compound, space group, system, theory, net magnetization [Bohr magnetons per atom]
Mo2TiS6, P-31m, on the lattice of Hf2TiS6, DFT (LDA), 0.00